Simulation summary

[GGA-PBEsol] Ir-Cu-In compound IrCuIn2 [Pmmm, orthorhombic]: E_f = 0.0 eV atom⁻¹
[HSE06] Fe-Pt compound Fe7Pt [Im-3m, cubic]: volume = 13 A^3/atom
[HSE06] manganese iron silicide (MnFe2Si) [Fm-3m, cubic], +1.5% uniaxial strain along [001], other dimensions held (remark: doubtful; without LO-TO splitting): highest Γ-point phonon frequency = 480 cm^-1
[GFN1-xTB (tight binding)] ordered Sn0.6Ge0.2Si0.2 [R3m, rhombohedral], +5.4% shear strain between [1-100] and [0001]: total energy per atom referenced to zero strain = 4.788 meV atom⁻¹, σ_shear = 0.899 GPa